Computed values

[one-shot HSE06 on r²SCAN+rVV10 orbitals and geometries] a free-standing (110) film of 3 cation layers cut from α-PbO2-type (Pbcn) TiO2, indexed on a 4.5 × 5.5 × 4.9 Å cell, bare (remark: not checked against measurements; these methods wrongly put other TiO2 phases below rutile): energy relative to the bulk rutile (P42/mnm) phase = 337.6 meV per cation, energy of the crystal that it was cut from relative to the bulk rutile (P42/mnm) phase = -8.7 meV per cation